{"compound": "PbBiVO5", "space_group": "P-1, No. 2", "method": "DFT (r2SCAN)", "frequency of the lowest Γ-point optical mode (negative values denote imaginary frequencies) [cm⁻¹]": 41.86, "average ε_∞": 4.869, "polarization-averaged long-wavelength refractive index": 2.207}
{"compound": "InAl2N3", "space_group": "Imm2", "system": "+2.4% biaxial strain in the (001) plane", "method": "DFT (r2SCAN)", "remark": "without LO-TO splitting", "maximum zone-center phonon frequency (no LO-TO splitting) [cm⁻¹]": 707}
{"compound": "Ca2FeO3", "space_group": "P-3m1", "method": "DFT (r2SCAN)", "remark": "without LO-TO splitting", "maximum zone-center phonon frequency (no LO-TO splitting) [cm⁻¹]": 518}
{"compound": "LaY3Sb2Se2", "space_group": "Pm", "system": "-1.5% biaxial strain in the (100) plane, other dimensions held", "method": "DFT (PBEsol)", "DOS within ~0.2 eV of E_F [states/eV per atom]": 0.402, "E_strained − E_unstrained [meV/atom]": 6.127, "avg. in-plane stress (+ = tension) [GPa]": -2.518}